Calculated properties

* hexagonal ScAl2 intermetallic (space group P6/mmm): WC calculated band gap 0.0 eV; vs experiment: ScAl2 (C15 (Cu2Mg type), Fd-3m): band gap = 0 eV (a metal, no gap)
* Ba4Nb2O9 (space group P63/m), Sn substituting for Nb, 1 in 4: HSE06 (remark: doubtful: it includes the strain energy of another functional's geometry) substitution energy E_sub 7.6 eV
* tetragonal Ti3Ni5 intermetallic (space group P4/mmm), (110) surface, 8.7 Å thick layer: SevenNet-l3i5 (machine-learned potential) γ_surf 1.3 J m-2
* MgZr2 intermetallic, (10-11)-oriented film, approx. thickness 14 Å, Cd instead of the outermost Mg: PBEsol DOS within ~0.2 eV of E_F 0.935 states/eV per atom